Computed values

Calculations on the reaction Si3H8* → SiH3SiHSiH3* + H* on Ru/Si-terminated CsCl-type RuSi(110) precovered with 3.1 PF3 per nm² (0.97 nm² cell) with harmonic transition-state theory on optB88-vdW//rev-vdW-DF2 (remark: the same calculation in rev-vdW-DF2 missed its lab check on clean surfaces' barriers; an adsorbate has partly split; an adsorbed state may be short-lived) yield a log10 of the backward rate constant in s⁻¹ (300 °C, per site at unit coverages) of 5.7. Calculations on SiH2Cl2* → SiH2Cl* + Cl* on the Si-terminated NbSi2(10-12) surface with 3.9 N(CH3)2/nm² preadsorbed (supercell area of 1.53 nm²) with harmonic transition-state theory on r2SCAN+rVV10//rev-vdW-DF2 (remark: the same calculation in rev-vdW-DF2 missed its lab check on clean surfaces' barriers; the surface itself rearranges; the barrier may be far too high, as the path may not begin at the reactant's lowest pose; the layer rearranges into a higher form than its reference, and a lower one may exist; getting through the layer probably has a higher barrier; the saddle is mainly another motion than the bond's breaking; further bonds break past the saddle) yield a log10 of the backward rate constant in s⁻¹ (300 °C, per site at unit coverages) of 2.1. Calculations on the C54-TiSi2(111) surface step Si3H8(a) → SiH3SiH2SiH2(a) + H(a) (Si-terminated, 1.7 C6H6/nm² preadsorbed) (supercell area of 1.82 nm²) with harmonic transition-state theory on optB88-vdW//rev-vdW-DF2 (remark: the same calculation in rev-vdW-DF2 missed its lab check on clean surfaces' barriers; an adsorbed state may be short-lived; the saddle is mainly another motion than the bond's breaking; may be too fast, as any rise to the separated fragments isn't counted) yield a log10 of the backward rate constant in s⁻¹ (300 °C, per site at unit coverages) of 8.9. With harmonic transition-state theory on optB88-vdW//rev-vdW-DF2, we obtain for the reaction Si3H8* → SiH3SiH2SiH2* + H* on Si-terminated Mo3Si(110) precovered with 8.9 Cl per nm² (1.35 nm² cell) (remark: the same calculation in rev-vdW-DF2 missed its lab check on clean surfaces' barriers; the surface itself rearranges; the layer rearranges into a higher form than its reference, and a lower one may exist; an adsorbed state may be short-lived; the barrier may be too high, as the path starts above the reactants' lowest state; the saddle has no imaginary mode on a rigid slab; the barrier may be too low, as DFT didn't follow the whole path) a log10 of the backward rate constant in s⁻¹ (300 °C, per site at unit coverages) of 2.2. With harmonic transition-state theory on RPBE//rev-vdW-DF2, we obtain for the reaction NiCl2* → NiCl* + Cl* on Ni-terminated δ-Ni2Si(100) (axes b < a < c) precovered with 13.4 Si per nm² (supercell area of 1.05 nm²) (remark: the surface itself rearranges; the saddle is mainly another motion than the bond's breaking) a log10 of the backward rate constant in s⁻¹ (300 °C, per site at unit coverages) of 3.2. With harmonic transition-state theory on RPBE//rev-vdW-DF2, we obtain for the bond-breaking step N2O* → N2* + oxygen adatom on rhodium (111) with a preadsorbed CO density of 9.9 nm⁻² (supercell area of 1.01 nm²) (remark: the saddle is mainly another motion than the bond's breaking) a log10 of the backward rate constant in s⁻¹ (300 °C, per site at unit coverages) of -10.4 and a log10 of the reaction probability per collision from the gas (300 °C, if the layer doesn't block it) of -18.2. Calculations on the reaction Zr(CH3CH(CH2)CH3)CpCl2* → Zr(CH3C(CH2)CH3)CpCl2* + H* on Al-terminated D023-ZrAl3(110) with harmonic transition-state theory on optB88-vdW//rev-vdW-DF2 (remark: the same calculation in rev-vdW-DF2 missed its lab check on barriers; a bond is so stretched that an adsorbate may be little more than its pieces; the barrier may be too low, as DFT didn't follow the whole path) yield a log10 of the backward rate constant in s⁻¹ (300 °C, per site at unit coverages) of 11.1. With harmonic transition-state theory on RPBE//rev-vdW-DF2, we obtain for the reaction Al(EtCp)* → Al* + (EtCp)* on Al-terminated NiAl(100) (remark: the barrier may be far too high, as the path may not begin at the reactant's lowest pose) a log10 of the backward rate constant in s⁻¹ (300 °C, per site at unit coverages) of 1.7 and a log10 of the reaction probability per collision from the gas (300 °C) of 0.0. With harmonic transition-state theory on RPBE//rev-vdW-DF2, we obtain for the decomposition of SiH2Cl2* to SiH2Cl* + Cl* over Ni/Si-terminated NiSi(111) in the presence of coadsorbed CH2CHCH2 (1.7 nm⁻²) (supercell area of 1.16 nm²) (remark: the saddle is mainly another motion than the bond's breaking) a log10 of the backward rate constant in s⁻¹ (300 °C, per site at unit coverages) of -2.2. With harmonic transition-state theory on r2SCAN+rVV10//rev-vdW-DF2, we obtain for the detachment of trimethylenemethane from Ru(tmm)(CO)3 to form Ru(CO)3 on Ru(0001) (reactant and both products adsorbed) (tmm: trimethylenemethane) (remark: the same calculation in rev-vdW-DF2 missed its lab check on barriers; a ligand is bound by another atom than usual; DFT didn't follow the whole path) a log10 of the backward rate constant in s⁻¹ (300 °C, per site at unit coverages) of -0.6. With harmonic transition-state theory on r2SCAN+rVV10//rev-vdW-DF2, we obtain for decomposition of surface-bound Ir(cyclo-CCHCHCHCH)(CO)2 to adsorbed Ir(CO)2 and adsorbed cyclo-CCHCHCHCH on iridium (100) (remark: the same calculation in rev-vdW-DF2 missed its lab check on barriers) a log10 of the backward rate constant in s⁻¹ (300 °C, per site at unit coverages) of 10.4. Calculations on CH3CH2OH* dissociation to CH2CH2OH* and H* on the PhEt-covered Mo(110) surface (1.7 PhEt/nm²) (1.75 nm² cell, PhEt: ethylbenzene) with harmonic transition-state theory on RPBE//rev-vdW-DF2 (remark: the search may have missed a lower arrangement of the layer) yield a log10 of the backward rate constant in s⁻¹ (300 °C, per site at unit coverages) of 3.3. Calculations on the reaction SiH3Cl* → SiH2Cl* + H* on Co/Si-terminated CoSi(100) precovered with 0.6 iPr-dad per nm² (1.56 nm² cell, iPr-dad: 1,4-diisopropyl-1,4-diazabutadiene) with harmonic transition-state theory on RPBE//rev-vdW-DF2 yield a log10 of the backward rate constant in s⁻¹ (300 °C, per site at unit coverages) of 9.6 and a log10 of the reaction probability per collision from the gas (300 °C, if the layer doesn't block it) of -0.1. With harmonic transition-state theory on r2SCAN+rVV10//rev-vdW-DF2, we obtain for the reaction Mo(NH)(PF3)4* → Mo(NH)(PF3)3* + PF3* on Mo/N-terminated β-Mo2N(001) (remark: the same calculation in rev-vdW-DF2 missed its lab check on barriers; further bonds break past the saddle) a log10 of the backward rate constant in s⁻¹ (300 °C, per site at unit coverages) of 8.7. With harmonic transition-state theory on RPBE//rev-vdW-DF2, we obtain for the reaction TiCl* → Ti* + Cl* on Si/Ti-terminated Ti5Si3(0001) (remark: the program warned about an electronic state) a log10 of the backward rate constant in s⁻¹ (300 °C, per site at unit coverages) of 6.7.